Computed values

monoclinic Nb5Mo3C4 [#8] by optB88-vdW (remark: doubtful: it includes the strain energy of another functional's geometry) → E_mix (ref. Mo2C and Nb2C, both P-3m1) -30.79 meV atom⁻¹